Q: What does DFT-r2SCAN give for a Zn atom (bonded to 5 O at 1.95 to 2.14 Å) in amorphous InGaZnO₄ cooled from the melt at 270 K/ps (defect-free, melt-quenched sample 7) (remark: such values missed their lab check; a learned potential made the glass)?
A: The quadrupole coupling C_Q of ⁶⁷Zn is -6.6 MHz and the field-gradient asymmetry η is 0.46.

Task: estimate the r²SCAN on r²SCAN+rVV10 geometries result for an O atom (bonded to Ru, and to Si of the surface) of intact adsorbed RuO4 on dried amorphous SiO₂ substrate with exposed, strained silicon sites and 1.4 × 10¹⁴ free OH groups per cm² (surface coverage 0.69 nm⁻²) (remark: one small patch, and a learned potential made the glass; the surface is metastable, as it has a lower form).
Answer: Bader charge of O (ground state) -0.97 e

Q: What does r²SCAN+rVV10 give for an unsupported (1̄01) nanosheet comprising 8 cationic layers of m-HfO₂ (P21/c) (peroxide-type oxygen adsorption on both sides, 1 O per side per 35 Å² cell) (remark: the same calculation in HSE06 missed its lab check; the k-mesh can miss a band edge)?
A: The ionisation energy (from the bulk band edge, mean of both faces) is 8.37 eV.